First-principles data

2.5% compressively strained H/Ge$_1$Si$_1$/H film with an electron sheet density of 2.2 × 10¹³ cm⁻²; VASP (PBE, rigid bands); Stark contribution to the band-gap shift: 62 meV; V$_G$: 3.07 V; capacitive effective thickness: 1.63 nm
CN|Si2|CN at +2% strain with 20×10¹² holes per cm²; our DFT code (LDA, rigid bands); Stark contribution to the band-gap shift: -8 meV; V$_G$: -6.40 V; capacitive effective thickness: 1.74 nm